Lu5Ge3 (Pnma) by r2SCAN meta-GGA -> calculated band gap Eg 0.00 eV
Mg(OH)F (P-3m1) by HSE06 hybrid DFT -> calculated band gap Eg 7.15 eV
K4Ba10CuNb15O50 (P2/m) by HSE06 hybrid DFT -> calculated band gap Eg 1.84 eV
La2Bi (I4/mmm) by r²SCAN+rVV10 -> calculated band gap Eg 0.00 eV